Calculated properties

Task: estimate the HSE06 result for Ge2SSe3Sn2 (space group R3m) (uniaxial strain ε = -1.5% along [11-20]).
Answer: calculated lowest direct bandgap 0.444 eV, strain energy per atom 0.923 meV per atom and uniaxial tensile stress (negative in compression) -0.771 GPa